DFT results

* LaYbO2 (R-3m): DFT (PBE) net magnetic moment 0.00 μB/atom
* CsPb2F5 (I4/mcm, tetragonal): DFT (PBE) volume 21.9 Å³/atom
* ThZrCo4 (R3m): r2SCAN meta-GGA volume 15.1 Å³/atom
* Cs2AgBiI6 (Fm-3m): r2SCAN meta-GGA net magnetic moment 0.00 μB/atom